Calculated properties

hydroxylated m-HfO₂(1̄11) with 2.3 terminal and 2.3 bridging OH groups per nm², band of the Mo-Cl stretch of Cl bonded to Mo (mixed with the Hf-O stretch of O bonded to Hf and Mo; one mode per cell) at the reacting site before the step O-H* + O-MoO2Cl* → (O)2MoO2* + HCl (earlier: MoO2Cl2 binds at O-H and loses Cl as HCl), 1.3 nm² surface cell by r²SCAN+rVV10 (remark: such values missed their lab check in r2SCAN+rVV10; other bonds also changed, which the equation doesn't show) → harmonic wavenumber 409 cm-1, harmonic wavenumber with D in place of H 408 cm-1